First-principles data

- Ti5TaCo6 (Immm): DFT (r2SCAN) nearest-neighbour bond length d(Ti–Co) 2.58 Å, nearest-neighbour bond length d(Ta–Co) 2.61 Å
- La2MnPd3Sb4 (P-4m2): DFT (r2SCAN) nearest-neighbour bond length d(Pd–Sb) 2.62 Å, nearest-neighbour bond length d(Mn–Sb) 2.73 Å, nearest-neighbour bond length d(La–Sb) 3.46 Å
- ZrRuGe2 (Pbam): DFT (r2SCAN) nearest-neighbour bond length d(Ru–Ge) 2.45 Å, shortest Ge–Ge bond length 2.46 Å, nearest-neighbour bond length d(Zr–Ge) 2.71 Å
- Tl2MgNp3O12 (C2/m): DFT (r2SCAN) nearest-neighbour bond length d(Np–O) 1.85 Å, nearest-neighbour bond length d(Mg–O) 2.05 Å, nearest-neighbour bond length d(Tl–O) 2.89 Å
- Ru(HF2)F3 (C2/c): r2SCAN+rVV10 nearest-neighbour bond length d(H–F) 1.14 Å, nearest-neighbour bond length d(Ru–F) 1.84 Å
- RbUS3 (Pm-3m): r2SCAN+rVV10 nearest-neighbour bond length d(U–S) 2.59 Å, nearest-neighbour bond length d(Rb–S) 3.67 Å
- Ta2PdS5 (Cmcm): r2SCAN+rVV10 nearest-neighbour bond length d(Pd–S) 2.39 Å, nearest-neighbour bond length d(Ta–S) 2.45 Å
- Zr2TiTe4 (C2/m): r2SCAN+rVV10 nearest-neighbour bond length d(Ti–Te) 2.79 Å, nearest-neighbour bond length d(Zr–Te) 2.87 Å
- Sr2Rh4ZnGe3 (P-4m2): DFT (r2SCAN) nearest-neighbour bond length d(Rh–Ge) 2.48 Å, nearest-neighbour bond length d(Rh–Zn) 2.51 Å, nearest-neighbour bond length d(Sr–Rh) 3.26 Å
- K2CeUO6 (Fm-3m): DFT (r2SCAN) nearest-neighbour bond length d(U–O) 2.08 Å, nearest-neighbour bond length d(Ce–O) 2.24 Å, nearest-neighbour bond length d(K–O) 3.06 Å
- Mg4Co7Sb6 (Im-3m): DFT (r2SCAN) nearest-neighbour bond length d(Co–Sb) 2.57 Å, nearest-neighbour bond length d(Mg–Co) 2.91 Å
- Zr2Ni2Si (C2/c): DFT (r2SCAN) nearest-neighbour bond length d(Ni–Si) 2.31 Å, nearest-neighbour bond length d(Zr–Ni) 2.71 Å